Simulation summary

## V5Cr (P6_3/mmc), (10-10) face, 12.8 Å slab
DFT-LDA results
density of states within about 0.2 eV of the Fermi energy: 1.002 states/eV per atom

## RuPtP (F-43m), (110) face, 15.7 Å slab
GGA-PBEsol results
remark: doubtful
density of states within about 0.2 eV of the Fermi energy: 0.511 states/eV per atom

## Zr4IrPt (P4/mcc), (101) surface, 4.2 Å film
HSE results
density of states within about 0.2 eV of the Fermi energy: 0.893 states/eV per atom

## TiGe, (001) slab, ~9 Å thick, outermost Ti replaced by Hf
MS1 results
density of states within about 0.2 eV of the Fermi energy: 0.349 states/eV per atom

## AgSeO3 (P2_1/m), atomically thin sheet, number of layers: 2
vdW-DF2 results
density of states within about 0.2 eV of the Fermi energy: 0.635 states/eV per atom

## Mg3Y2Au4 (P-3m1), (10-10) surface, 12.3 Å film
r²SCAN results
remark: doubtful: the cell's symmetry or starting geometry may have kept it from a lower structure
density of states within about 0.2 eV of the Fermi energy: 0.534 states/eV per atom

## Ba2YS3, (010) slab, film thickness ~13 Å, plane indexed on the ordered lattice, Se replacing the outermost S atoms
HSE results
density of states within about 0.2 eV of the Fermi energy: 0.340 states/eV per atom

## HfNiSi3 (Cmmm), (100) face, 7.7 Å slab
r2SCAN+rVV10 results
density of states within about 0.2 eV of the Fermi energy: 0.354 states/eV per atom

## LaZn3Al (I4mm), (100) face, 6.5 Å slab
r²SCAN results
density of states within about 0.2 eV of the Fermi energy: 0.637 states/eV per atom

## ZrInSn2 (P4/mmm)
r2SCAN-L results
density of states within about 0.2 eV of the Fermi energy: 0.569 states/eV per atom
mean magnitude of the group velocity on the Fermi surface: 5.098 10⁵ m/s

## V2MoCr (P4/mmm)
DFT-LDA results
density of states within about 0.2 eV of the Fermi energy: 0.801 states/eV per atom
mean magnitude of the group velocity on the Fermi surface: 5.003 10⁵ m/s

## Mg3Y2Sc (P4/mmm), (110) surface, 5.2 Å film
DFT-LDA results
density of states within about 0.2 eV of the Fermi energy: 1.310 states/eV per atom

## MnP-type RhAs, (100) face, 11.2 Å slab
WC results
density of states within about 0.2 eV of the Fermi energy: 0.674 states/eV per atom

## Y3PdZn3Si2 (P-62m)
GGA-PBEsol results
density of states within about 0.2 eV of the Fermi energy: 0.424 states/eV per atom
Hill shear modulus: 51.19 GPa
polycrystalline Young's modulus (Hill): 130.4 GPa
elastic stiffness c11: 144.2 GPa
elastic stiffness c12: 42.82 GPa
elastic stiffness c13: 90.09 GPa

## Ti2NiAs (P2_1/m), (010) face, 5.4 Å slab
SG4 results
density of states within about 0.2 eV of the Fermi energy: 1.331 states/eV per atom

## BaRhCu2 (R3m), (11-20) face, 4.3 Å slab
r²SCAN results
density of states within about 0.2 eV of the Fermi energy: 0.565 states/eV per atom

## La3N2S (P-3m1), (11-20) face, 3.8 Å slab
GGA-PBEsol results
density of states within about 0.2 eV of the Fermi energy: 0.646 states/eV per atom

## Hf4NbN5 (I4/m), (001) face, 4.5 Å slab
r²SCAN results
remark: doubtful
density of states within about 0.2 eV of the Fermi energy: 0.323 states/eV per atom

## ZrTe2 (R-3m)
HSEsol+SOC results
density of states within about 0.2 eV of the Fermi energy: 0.181 states/eV per atom
mean magnitude of the group velocity on the Fermi surface: 4.836 10⁵ m/s

## Sr2YCu3O6, (101) slab, slab thickness of about 11 Å, surface indexed in the ordered cell
vdW-DF-C09 results
density of states within about 0.2 eV of the Fermi energy: 0.310 states/eV per atom

## VCo6Ge6 (P6/mmm), (10-11) face, 3.7 Å slab
r²SCAN results
density of states within about 0.2 eV of the Fermi energy: 0.656 states/eV per atom
spin polarization P close to the Fermi level: 8.18 %
highest spin moment of any atom: 2.153 μ_B

## Ti4RhAg, (110) slab, ~8 Å thick, outermost Rh replaced by Cu
r²SCAN results
density of states within about 0.2 eV of the Fermi energy: 0.730 states/eV per atom
spin polarization P close to the Fermi level: 12.92 %
highest spin moment of any atom: 1.138 μ_B

## TiAu, (100) slab, ~14 Å thick, outermost Au replaced by Pt
r²SCAN results
density of states within about 0.2 eV of the Fermi energy: 0.905 states/eV per atom
spin polarization P close to the Fermi level: 39.32 %
highest spin moment of any atom: 0.924 μ_B

## Sc2Ir3Zn (P-3m1), (11-20) face, 13.3 Å slab
EV93 results
density of states within about 0.2 eV of the Fermi energy: 0.535 states/eV per atom

## full-Heusler NbNi2Ga
vdW-DF-cx results
density of states within about 0.2 eV of the Fermi energy: 0.629 states/eV per atom
mean magnitude of the group velocity on the Fermi surface: 3.205 10⁵ m/s

## Cr2Al3 (P4132), (110) surface, 9.1 Å film
GGA-PBEsol results
density of states within about 0.2 eV of the Fermi energy: 0.852 states/eV per atom

## TiMnIrZn, (110) film, about 8 Å thick, with Ta for the outermost Ti
r²SCAN results
density of states within about 0.2 eV of the Fermi energy: 0.640 states/eV per atom
spin polarization P close to the Fermi level: -7.90 %
highest spin moment of any atom: 3.759 μ_B

## LaY4Al2 (R-3m), (11-20) face, 8.0 Å slab
DFT-LDA results
density of states within about 0.2 eV of the Fermi energy: 1.379 states/eV per atom

## RhPd5 (Cmmm), (100) surface, 7.7 Å film
r²SCAN results
remark: doubtful
density of states within about 0.2 eV of the Fermi energy: 1.992 states/eV per atom

## Fe2Pd7 (Fmmm), (001) face, 11.6 Å slab
HSE results
density of states within about 0.2 eV of the Fermi energy: 0.295 states/eV per atom
spin polarization P close to the Fermi level: -26.19 %
highest spin moment of any atom: 3.879 μ_B

## Ti2Al3 (P4/m), (110) face, 17.7 Å slab
HSE results
density of states within about 0.2 eV of the Fermi energy: 0.519 states/eV per atom

## CrNi5 (P4/mmm), (101) face, 9.5 Å slab
HSE results
density of states within about 0.2 eV of the Fermi energy: 0.350 states/eV per atom
highest spin moment of any atom: 3.391 μ_B